According to HSE06 on r²SCAN geometries, N interstitial at the Si-core 90° Shockley partial dislocation in cubic SiC in F4̄3m (Burgers vector 1/6⟨112⟩, line along ⟨110⟩, glide plane (111), core structure: glide set, with the double-period reconstruction, one defect per 12.3 Å of line) (remark: the same calculation in r2SCAN missed its lab check in Si; the core shifts or is rebuilt, so it depends on the defects' spacing) has a binding energy to the dislocation (positive if they attract, charge +1) of 4.12 eV and a binding energy to the dislocation (positive if they attract, charge 0) of 3.32 eV.
According to HSE06 on r²SCAN geometries, interstitial Ni at the 30° Shockley partial in Ge in Fd-3m (Burgers vector 1/6⟨112⟩, line along ⟨110⟩, glide plane (111), core structure: glide set, with its core atoms paired along the line, one defect per 16.1 Å of line) (remark: the same calculation in r2SCAN missed its lab check in Si; an electronic state is unsure) has a binding energy to the dislocation (positive if they attract, Fermi level 0.11 eV above the valence band) of 0.53 eV and a binding energy to the dislocation (positive if they attract, Fermi level 0.61 eV above the valence band) of 0.53 eV.
At the HSE06 on r²SCAN geometries level, substitutional O on the Si site at a perfect screw dislocation in cubic Si in Fd3̄m (Burgers vector 1/2⟨110⟩, line along ⟨110⟩, core structure: glide set, reconstructed with a double period, one defect per 15.4 Å of line) (remark: the same calculation in r2SCAN missed its lab check) shows a binding energy to the dislocation (positive if they attract, Fermi level 0.22 eV above the valence band) of 2.52 eV and a binding energy to the dislocation (positive if they attract, Fermi level 0.95 eV above the valence band) of 2.38 eV.
At the r²SCAN on PBEsol geometries level, Zr on Ta's site at the 1/2⟨111⟩ edge dislocation in Ta in Im-3m (Burgers vector 1/2⟨111⟩, line along ⟨112⟩, glide plane (110), one defect per 8.0 Å of line) (remark: this method missed its lab check) shows a binding energy to the dislocation (positive if they attract) of 0.64 eV.
At the DFT (r2SCAN) level, Li interstitial at the As-core 30° Shockley partial dislocation in cubic BAs in F4̄3m (Burgers vector 1/6⟨112⟩, line along ⟨110⟩, glide plane (111), core structure: glide set, with its core atoms paired along the line, one defect per 13.5 Å of line) (remark: this method missed its lab check in Si; the core shifts or is rebuilt, so it depends on the defects' spacing; includes the potential of a charged line, which depends on the cell) shows a binding energy to the dislocation (positive if they attract, charge +1) of 0.22 eV.
According to HSE06 on r²SCAN geometries, Na on Cd's site at the Te core of the Frank partial of interstitial type in CdTe in F-43m (Burgers vector 1/3⟨111⟩, line along ⟨110⟩, fault plane (111), lowest core structure found, one defect per 18.5 Å of line) (remark: the same calculation in r2SCAN missed its lab check in Si; includes the potential of a charged line, which depends on the cell) has a binding energy to the dislocation (positive if they attract, charge -1) of 0.57 eV.
According to HSE06 on r²SCAN geometries, P on As's site at the As core of the 90° Shockley partial in GaAs in F-43m (Burgers vector 1/6⟨112⟩, line along ⟨110⟩, glide plane (111), core structure: glide set, with the double-period reconstruction, one defect per 16.0 Å of line) (remark: the same calculation in r2SCAN missed its lab check in Si) has a binding energy to the dislocation (positive if they attract, charge 0) of 0.15 eV.
According to DFT (r2SCAN), As on In's site at the P core of the 30° Shockley partial in InP in F-43m (Burgers vector 1/6⟨112⟩, line along ⟨110⟩, glide plane (111), core structure: glide set, with its core atoms paired along the line, one defect per 16.7 Å of line) (remark: this method missed its lab check in Si) has a binding energy to the dislocation (positive if they attract, Fermi level 0.49 eV above the valence band) of 0.72 eV and a binding energy to the dislocation (positive if they attract, Fermi level 0.99 eV above the valence band) of 0.87 eV.